{"compound": "beta-carborundum", "system": "vanadium substituting for carbon, charge state +3, off-site V (interstitial–vacancy-like), free-carrier scattering neglected, defect concentration 1×10²⁰ cm⁻³", "method": "r2SCAN + T-matrix and Boltzmann transport", "remark": "this method missed its lab check on dopants that give free carriers; the defect's scattering is probably a little low; may not be converged in the phonon mesh", "lattice thermal conductivity (T = 300 K, boundary mean free path Λb = 20 nm) [W m⁻¹ K⁻¹]": 24.2, "lattice thermal conductivity (T = 300 K, boundary mean free path Λb = 100 nm) [W m⁻¹ K⁻¹]": 44.5, "lattice thermal conductivity (T = 300 K, boundary mean free path Λb = 1000 nm) [W m⁻¹ K⁻¹]": 69.7}